First-principles data

Calculations on KRh2P2(0 0 1) surface in No. 139 (alternate slab termination) with r²SCAN+rVV10 yield a surface energy σ of 0.73 J m⁻².
With DFT-PBE, we obtain for Pa3O4N2Br in R-3m a formation energy of -2.78 eV/atom.
Calculations on Li2OsO5(1 1 0) surface in No. 107 with DD-RSH-CAM, with the vacuum from r²SCAN+rVV10 yield a DD-RSH-CAM ionization potential of 9.31 eV and a DD-RSH-CAM electron affinity of 5.29 eV.
Calculations on CaZrS3 in No. 148 (ion: Ca, by: vacancy, directions: 3) with r²SCAN (on a learned potential's structures, which DFT didn't relax again where its forces were small, with any size correction from that potential's own relaxations) yield a calcium vacancy migration energy for three-dimensional diffusion of 1.34 eV.
Calculations on Hf2NbN3 in No. 194 with DFT-r2SCAN yield a ρ of 12.07 g/cm^3, a crystal binding energy relative to isolated atoms of 7.23 eV/atom and a DOS at the Fermi level of 0.219 per eV per atom.
Calculations on the annealed (1250 °C/0.004 s) Si stack of 33 nm at 4×10²⁰ P/cm³ over 1×10¹⁸ B/cm³ with r²SCAN solubility by mass action in a pair-diffusion simulation yield a N_active at the surface of 30.5 10¹⁹ cm⁻³.
With DFT-HSE06, we obtain for Ca2PCl in No. 166 a computed energy gap of 2.22 eV.
With DFT-r2SCAN, we obtain for TiIrPt2(0 0 1) surface in No. 129 a surface energy σ of 2.09 J m⁻².
Calculations on 720 °C-grown ZnTe + 15% ZnSe alloy (anion share 0.9, Li dopant at 10^16.12 atoms/cm³) with HSE (33% exact exchange) defect and phase energies in mass action yield a log₁₀ of the solubility C_sol in cm⁻³ of 19.69 and a dopant chemical potential relative to saturation of -0.974 eV.
Calculations on CuBe2AlTe4 in No. 121 with r²SCAN+rVV10 yield a total magnetic moment per atom of 0.00 μB/atom.
With DFT-PBE, we obtain for the (111) surface of ThRu2 in Fd-3m a surface energy σ of 1.85 J m⁻².
Calculations on 1 µm of AlGa3P4, doped to 3e16 cm⁻³ with VASP (PBE) yield a reverse bias at breakdown of 40.0 V, an impact ionisation threshold for electrons of 2.74 eV and an e⁻ drift velocity at breakdown of 0.673 10⁷ cm/s.